DFT results

* Zn₃Mo₂O₉ [P2₁/m], Ga(Zn) center (site 3 of 3), 1 in 6: r²SCAN net spin magnetization integrated over the cell 1 Bohr magnetons, largest local magnetic moment (spin contribution) 0.442 Bohr magnetons
* SiO2 [P6322], Ir substituting for Si, 1 in 12: PBEsol net spin magnetization integrated over the cell 1 Bohr magnetons, largest local magnetic moment (spin contribution) 0.386 Bohr magnetons
* Mg₂CdSn₃O₆ [P1], N(O) center (site 2 of 3), 1 in 12: rVV10 (remark: doubtful: it relaxed to a cell whose proportions differ from the given one's by over 8%) net spin magnetization integrated over the cell 0.908 Bohr magnetons, largest local magnetic moment (spin contribution) 0.279 Bohr magnetons
* γ-K₂CO₃, V(K)× center (12-fold site), 24-atom cell: PBEsol net spin magnetization integrated over the cell 1 Bohr magnetons, largest local magnetic moment (spin contribution) 0.083 Bohr magnetons
* Ga₂Se₂Te [I4₁md], Ge(Ga) center, 1 in 16: LDA (remark: doubtful) net spin magnetization integrated over the cell 0.499 Bohr magnetons, largest local magnetic moment (spin contribution) 0.157 Bohr magnetons
* TaIrZn2 [F-43m], Al substituting for Zn (next to 4 Ir and 4 Zn), 1 in 16: r²SCAN+rVV10 (remark: doubtful: the moment doesn't fit the electron count, so bands are partly filled on this k-mesh) net spin magnetization integrated over the cell 0.583 Bohr magnetons, largest local magnetic moment (spin contribution) 0.055 Bohr magnetons
* ilmenite-type ZnSiO₃, Ru(Si) center, 1 in 8: MVS net spin magnetization integrated over the cell 2.01 Bohr magnetons, largest local magnetic moment (spin contribution) 1.561 Bohr magnetons
* CsY₂F₇ [Cmmm], O(F) center (site 2 of 3), 1 in 21: AM05 net spin magnetization integrated over the cell 1 Bohr magnetons, largest local magnetic moment (spin contribution) 0.727 Bohr magnetons
* BaMoO₄ [C2/c], Ge(Mo) center, 1 in 4: PBEsol net spin magnetization integrated over the cell 2 Bohr magnetons, largest local magnetic moment (spin contribution) 0.395 Bohr magnetons
* MgCdZnO₃ [P6₃mc], V(Zn)× center, 48-atom cell: SCAN+rVV10 net spin magnetization integrated over the cell 1.998 Bohr magnetons, largest local magnetic moment (spin contribution) 0.476 Bohr magnetons
* HfTi₂GeO₈ [Cm], In(Ti) center (5-fold site), 1 in 6: r²SCAN net spin magnetization integrated over the cell 1 Bohr magnetons, largest local magnetic moment (spin contribution) 0.818 Bohr magnetons
* ordered Cs₂Cd₀.₅Zn₀.₅Pb [C2/m], Au(Cd) center, 1 in 4: BEEF-vdW (remark: doubtful: the moment doesn't fit the electron count, so bands are partly filled on this k-mesh) net spin magnetization integrated over the cell 0.762 Bohr magnetons, largest local magnetic moment (spin contribution) 0.076 Bohr magnetons
* GeCu₂O₄ [Fddd], W(Ge) center, 1 in 4: BEEF-vdW net spin magnetization integrated over the cell 0.001 Bohr magnetons, largest local magnetic moment (spin contribution) 0.472 Bohr magnetons
* Mg4SeTe3 [R3m], Br substituting for Se, 1 in 4: AM05 (remark: doubtful) net spin magnetization integrated over the cell 0.184 Bohr magnetons, largest local magnetic moment (spin contribution) 0.024 Bohr magnetons
* Rb₂CaMgSb₂ [P4̄m2], V(Sb)× center, 24-atom cell: mTASK (remark: doubtful) net spin magnetization integrated over the cell 1 Bohr magnetons
* Sc₆InN₇ [I4/mmm], C(N) center (site 3 of 4), 14.3% C: SCAN+rVV10 (remark: doubtful) net spin magnetization integrated over the cell 0.308 Bohr magnetons, largest local magnetic moment (spin contribution) 0.079 Bohr magnetons